BEEF-vdW predicts that holmium diboride (P6/mmm, hexagonal) has an enthalpy of formation of -0.61 eV/atom.

r2SCAN with independent particles and G0W0's gap, at long wavelengths gives rock-salt magnesium oxide (using the r²SCAN-relaxed structure) an optical refractive index of 1.63 and an optical birefringence of 0.000. In experiments on it, the refractive index is 1.74 (mean index).

r2SCAN0 gives α-gallium nitride a high-frequency dielectric constant of 4.87. Experiment gives it an electronic permittivity of 5.5.

BEEF-vdW gives calcium magnesium orthosilicate olivine an elastic stiffness constant C33 of 207 GPa, an elastic stiffness constant C44 of 57.2 GPa and an elastic stiffness constant C66 of 48.5 GPa.